We ran HSE06-D3//r2SCAN+rVV10 on HCOOH adsorbed on silanol-terminated α-cristobalite SiO$_2$(101), 4.9 single (non-geminal) silanols per nm² (adsorbed as the whole molecule, 0.61 per square nanometre) (remark: the same calculation in r2SCAN+rVV10 missed its lab check) and found that its adsorption energy, defined as E(adsorbate/surface) − E(surface) − E(free adsorbate) is -0.85 eV.
We ran HSE06 on an N dangling bond bonded to three Ga in the SiO$_2$/GaN(1-100) interfacial region (0.9 Å deep in GaN, measured from interface 2) (remark: one site in one model) and found that its net spin magnetic moment in charge state -1 is 0.00 Bohr magnetons, its shortest bond distance from the N atom, to a neighbouring Ga, charge state -1 is 1.846 Å and its IAO charge of the N atom, charge state -1 is -0.92 e.